First-principles data

We ran r2SCAN+rVV10 on Ca3Mg2 (#166) and found that its formation enthalpy is 0.0 eV per atom. We ran r2SCAN+rVV10 on CsLiCl2 (#129) and found that its formation enthalpy is -2.2 eV per atom. We ran r2SCAN+rVV10 on Sr2OI2 (#72) and found that its proportion of oxygen p states at the valence band edge is 49 %. When palmierite-type Ba3Nb2O8 (R-3m) is calculated with DD-r2SCANH with spin-orbit coupling, the calculated band gap is 7.5 eV. We ran DFT-r2SCAN on Mn4Ni3Cu3Si2 (#38) and found that its formation enthalpy is -0.3 eV per atom. When CoNi3Pd4 (#123) is calculated with DFT-r2SCAN, the volume per atom is 13 Å3/atom. When Pd2IBrCl2 (Pc) is calculated with r2SCAN+rVV10, the calculated density is 5.38 g cm⁻³ and the E_compound − E_competing phases is 25 meV atom⁻¹. When CuV2O6 (#98) is calculated with DFT-r2SCAN, the net magnetization is 0.1 Bohr magnetons per atom.